First-principles data

α-Ga2O3 in R-3c, As on Ga's site, charge +2, no free-carrier scattering, 1e20 defects/cm³ by PBEsol (partly with r²SCAN force constants) + T-matrix and Boltzmann transport (remark: the same calculation in r2SCAN missed its lab check on dopants that give free carriers; the defect's scattering is probably a little low) → average phonon-defect scattering rate at 1.5 THz due to force-constant changes only 0.51 ns⁻¹, average phonon-defect scattering rate at 2 THz due to force-constant changes only 2.1 ns⁻¹, average phonon-defect scattering rate at 3 THz due to force-constant changes only 24 ns⁻¹, average phonon-defect scattering rate at 4 THz due to force-constant changes only 55 ns⁻¹, average phonon-defect scattering rate at 6 THz due to force-constant changes only 54 ns⁻¹, average phonon-defect scattering rate at 8 THz due to force-constant changes only 88 ns⁻¹
3C-carborundum in F$\bar{4}$3m, point defect $\mathrm{Pt_{C}}$, defect charge +1, spin moment 1 μ$_B$, 1×10²⁰ defects per cm³, phonon-electron scattering not included by PBEsol (partly with r²SCAN force constants) + T-matrix and Boltzmann transport (remark: the same calculation in r2SCAN missed its lab check on dopants that give free carriers; the defect's scattering is probably a little low; leaves out scattering by the defect's spin or reorientation; from a small supercell, whose images affect the defect strongly; rough, as it relaxed to another structure than r2SCAN's; that move may be an artifact of one k-point; rough, as its distortion may be an artifact of one k-point) → average phonon-defect scattering rate at 2 THz due to force-constant changes only 0.22 ns⁻¹, average phonon-defect scattering rate at 3 THz due to force-constant changes only 1.5 ns⁻¹, average phonon-defect scattering rate at 4 THz due to force-constant changes only 33 ns⁻¹, average phonon-defect scattering rate at 6 THz due to force-constant changes only 160 ns⁻¹, average phonon-defect scattering rate at 8 THz due to force-constant changes only 140 ns⁻¹, average phonon-defect scattering rate at 12 THz due to force-constant changes only 110 ns⁻¹
C in Fd-3m, interstitial N, charge +1, no free-carrier scattering, 1e20 defects/cm³ by HSE06 (partly with r²SCAN force constants) + T-matrix and Boltzmann transport (remark: the same calculation in r2SCAN missed its lab check on dopants that give free carriers; from a small supercell, whose images affect the defect strongly) → average phonon-defect scattering rate at 4 THz due to force-constant changes only 1.6 ns⁻¹, average phonon-defect scattering rate at 6 THz due to force-constant changes only 11 ns⁻¹, average phonon-defect scattering rate at 8 THz due to force-constant changes only 54 ns⁻¹, average phonon-defect scattering rate at 12 THz due to force-constant changes only 260 ns⁻¹, average phonon-defect scattering rate at 16 THz due to force-constant changes only 150 ns⁻¹, average phonon-defect scattering rate at 24 THz due to force-constant changes only 100 ns⁻¹